DFT results

r2SCAN on r2SCAN+rVV10 geometries predicts that a surface Mo atom (bonded to 2 O and 10 Mo, and to F of the adsorbate; 1.1 Å below the adsorbate-free surface's top heavy atom; one of 2 alike) beside reacted F2 (split into 2 × F (on Mo)) on Mo(110), with half a layer of O in threefold hollows (2×1) (coverage 0.89 per nm²) (remark: other products may be lower) has an initial-state Bader charge of Mo (no core hole) of 0.77 e and a Bader charge on Mo in the core-hole state, including the charge of the hole of 0.31 e.